{"compound": "AlCo3WTi2Ge2", "space_group": "#6", "method": "DFT-r2SCAN", "remark": "doubtful", "average volume per atom [Å^3/atom]": 13.5}
{"compound": "MgSr8Ba2", "space_group": "#12", "system": "(110) slab, d_slab = 18.2 Å", "method": "DFT-HSE06", "theoretical VBM–CBM gap [eV]": 0.00}
{"compound": "Ge3Si3C4", "space_group": "#44", "system": "Ge-site Ga (Ga_Ge) (site 1 of 3), 1-in-15 replacement", "method": "r2SCAN+rVV10+SOC", "DOS within ~0.4 eV of EF [states/eV per atom]": 0.110}
{"compound": "Cu2NiCo", "space_group": "#187", "system": "Co-site Zn (Zn_Co), 25% Zn substitution", "method": "AM05", "DOS within ~0.4 eV of EF [states/eV per atom]": 0.987, "spin polarisation in the vicinity of the Fermi level [%]": -34.08, "total magnetization of the cell [μ_B]": 5.213, "largest atomic spin magnetic moment [μ_B]": 1.643}
{"compound": "Ag2Au2La", "space_group": "#139", "system": "(100) slab, d_slab = 6.0 Å", "method": "DFT-HSE06", "remark": "doubtful: it includes the strain energy of another functional's geometry", "E_surf [J m-2]": 0.97}
{"compound": "η2-AlCu", "system": "Al-site Bi (next to 5 Al and 6 Cu), on 1 of 15 sublattice sites", "method": "r2SCAN+SOC", "remark": "doubtful: it includes the strain energy of another functional's geometry", "ΔE_sub [eV]": 2.35}
{"compound": "AgPdMgSr", "space_group": "#160", "system": "Pd-site Cu (Cu_Pd), 1-in-8 replacement", "method": "DFT-PBEsol", "DOS within ~0.4 eV of EF [states/eV per atom]": 0.405}
{"compound": "Hf6GaBi2", "space_group": "P-62m", "system": "(10-10) surface, 6.6 Å film", "method": "HSE12s", "WF [eV]": 3.91}